DFT results

Formula, Symmetry, Case, Method, Remark, Result, observed
Ta2MoAlN2 (tantalum molybdenum aluminum nitride), "P2_1/m, No. 11", -, LDA, -, DOS within ~0.4 eV of E_F 0.381 states/eV per atom, -
KAgF3, Pnma, "(100) surface, 6.2 Å film", PBEsol, -, DOS within ~0.2 eV of E_F 0.196 states/eV per atom, -
Pb4SnSeTe4, R-3m, "In substituting for Sn, 1 in 4", HSE06, -, theoretical energy gap between occupied and unoccupied states 0.000 eV, -
VMnS4, P-1, -, PBEsol+DMFT, -, theoretical VBM–CBM gap 0.00 eV, -
Cu2ZnSiO4, C2/m, -, r2SCAN+rVV10, doubtful, hole effective mass m_h* harmonically averaged over directions 2.119 m_e, -
BaIr4Ge6 (barium iridium germanide), "I-42m, No. 121", -, HSE06, doubtful: it includes the strain energy of another functional's geometry, formation enthalpy -0.49 eV/atom, -
PtNiCu2, I4/mmm, "Co substituting for Ni, 1 in 8", r2SCAN+rVV10, -, DOS within ~0.4 eV of E_F 1.002 states/eV per atom; maximum spin magnetic moment on a single atom 2.266 Bohr magnetons, -
CrRbC2O6, "R-3, No. 148", "Ge at the C position, 1 of 8 replaced", HSE06, -, theoretical largest spacing between adjacent energy levels near the Fermi level 4.204 eV; theoretical energy gap between occupied and unoccupied states 4.204 eV; total spin moment m_s of the cell 12 Bohr magnetons; maximum spin magnetic moment on a single atom 2.651 Bohr magnetons, -
Pt8Au, I4/mmm, -, PBEsol, -, DOS within ~0.4 eV of E_F 1.462 states/eV per atom, -
NiAgCu2Al6 intermetallic, "Cm, No. 8", "(010) surface plane, d_slab = 4.1 Å", LDA, -, work function Φ 4.48 eV, -
C3NH5Br, -, "I at the Br position in a sheet, 1 of 4 replaced", GAM, -, theoretical largest spacing between adjacent energy levels near the Fermi level 3.180 eV; theoretical energy gap between occupied and unoccupied states 3.180 eV, -
CaNi4Au8 intermetallic, "C2/m, No. 12", "neutral Ca on the Ni site, 26 atoms per supercell, pure elements as reference", r2SCAN+rVV10, doubtful: it includes the strain energy of another functional's geometry, formation energy -0.29 eV, -
zincblende zinc sulfide, "F-43m, No. 216", "Ir at the Zn position, 1 of 16 replaced", r2SCAN, -, theoretical largest spacing between adjacent energy levels near the Fermi level 1.086 eV; theoretical energy gap between occupied and unoccupied states 1.086 eV, "undoped ZnS (zincblende, F-43m): band gap = 3.66 eV (300 K)"
Sc2ZrO, P63/mmc, "(11-20) surface, 6.3 Å film", r2SCAN, -, specific surface energy 1.47 J m-2, -
M-type LuTaO4, C2/c, "Ru substituting for Lu, 1 in 4", PBEsol, -, theoretical energy gap between occupied and unoccupied states 0.067 eV, -
scheelite-type barium molybdate, -, "(001) surface plane, d_slab = 9.5 Å", PBEsol, -, ionization potential 6.96 eV, -
Hf3TaNi2 intermetallic, "Fmm2, No. 42", -, r2SCAN, -, DOS within ~0.2 eV of E_F 0.816 states/eV per atom, -
Sr2Pt4Si3 (strontium platinum silicide), "I-4m2, No. 119", -, r2SCAN+D3(BJ)-ATM, doubtful: it includes the strain energy of another functional's geometry, formation enthalpy -0.94 eV/atom, -
hexagonal nickel(II) telluride, -, -, r2SCAN, -, theoretical VBM–CBM gap 0.00 eV, -
Zr4GaSi (zirconium gallium silicide), -, "film, in (101) orientation,, ~8 Å thick, indexed on the ordered crystal's axes, outermost Ga replaced by Cd", HSE06, -, DOS within ~0.2 eV of E_F 0.698 states/eV per atom, -
MoTiSiGe, "Pmm2, No. 25", "Bi at the Ge position, 1 of 8 replaced", PET-OMat-S (machine-learned potential), -, substitution energy 1.76 eV, -
HfCu2 intermetallic, "I4/mmm, No. 139", "(110) surface plane, d_slab = 9.2 Å", LDA, doubtful: it includes the strain energy of another functional's geometry, specific surface energy 1.85 J m-2, -
TiCu3Al2 intermetallic, "P6_3/mmc, No. 194", -, r2SCAN+rVV10, -, DOS within ~0.4 eV of E_F 0.435 states/eV per atom, -
La5SiTe4, "I4/m, No. 87", -, MACE-MPA-0 (machine-learned potential), -, lowest optical phonon frequency at Γ (imaginary shown as negative) 52.70 1/cm, -